compound & system & functional & remark & share of the named motion in the band [%] \\
\hline
hydroxylated α-cristobalite SiO₂(101) (single silanols, 4.9 OH/nm²) & band of the rock of CH3 bonded to C (mixed with the twist of CH2 bonded to C and Mo; the higher in wavenumber of 2 such; one mode per cell) at the reacting site after the step O-MoCl4* + BEt3 → O-MoEtCl3* + BEt2Cl (earlier: MoCl5 binds at O-H and loses Cl as HCl), cell area 1.6 nm² & r2SCAN+rVV10 & the product may have lower forms & 51 \\